Task: estimate the rev-vdW-DF2 result for the SiH2Cl2 adsorbate on W(110) (remark: some starts fell apart, so it may be short-lived).
Answer: shortest bond from adsorbate Si to surface W 2.51 Å, shortest bond from adsorbate H to surface W 1.83 Å, shortest bond from adsorbate Cl to surface W 2.61 Å, longest Cl-Si bond length within the adsorbate 2.26 Å and Si-H bond length within the adsorbate 1.73 Å